Computed values

## Mn3Si [I4/mmm]
r²SCAN results
absorptive part of the interband relative permittivity at 0.5 eV: 34
absorptive part of the interband relative permittivity at 0.75 eV: 25
absorptive part of the interband relative permittivity at 1 eV: 23
absorptive part of the interband relative permittivity at 1.25 eV: 23
absorptive part of the interband relative permittivity at 1.5 eV: 25
absorptive part of the interband relative permittivity at 2 eV: 23

## CeNI [P4/nmm]
r2SCAN+rVV10 results
effective mass of electrons in the (001) plane: 15 m_0

## K4Np3HfS8 [R-3m]
r2SCAN+rVV10 results
average volume per atom: 25.6 Å³/atom

## MnCoRuGa [F-43m]
r²SCAN results
N(E_F): 0.43 per eV per atom

## Sr2Ag3GaSn4 [P-4m2]
r²SCAN results
reflectivity (450 nm): 51 %
reflectivity (550 nm): 56 %
reflectivity (633 nm): 54 %
reflectivity (650 nm): 54 %

## La6RuAu5 [Immm]
r²SCAN results
shortest La–Ru bond length: 3.07 Å
shortest La–Au bond length: 3.17 Å

## ZrTc2 [P63/mmc]
r²SCAN results
Re ε_r at 633 nm wavelength: -9.4
imaginary part of the dielectric function at 633 nm: 36

## KCa2Ta3O10 [P4/mmm]
r²SCAN results
average volume per atom: 14.3 Å³/atom

## VWSb [I4/mmm]
r2SCAN+rVV10 results
3d orbital population per V atom (occupied states): 4.0
barycentre of the filled part of the V 3d band referenced to the Fermi energy: -1.82 eV
5d orbital population per W atom (occupied states): 5.0
barycentre of the filled part of the W 5d band referenced to the Fermi energy: -2.76 eV
5s orbital population per Sb atom (occupied states): 1.7
barycentre of the filled part of the Sb 5s band referenced to the Fermi energy: -9.28 eV

## La2ZnScSe5 [Cmc21]
r²SCAN results
formation energy from the elements: -1.90 eV atom⁻¹

## Co3B [Cmcm]
r²SCAN results
G: 108 GPa
modulus of elasticity in tension: 281 GPa
Poisson ratio (ν): 0.31
theoretical density: 8.48 g/cc
bulk modulus (K): 242 GPa
elastic anisotropy (universal index): 0.68
expt.: Co3B (orthorhombic, Pnma): density 8.13 g/cm³ (theoretical density); Co3B (amorphous): Young's modulus 176.5 GPa (293 K), Poisson's ratio 0.34 (293 K)

## K3H2At3 [P-1]
r2SCAN+rVV10 results
effective mass of electrons: 0.44 m_0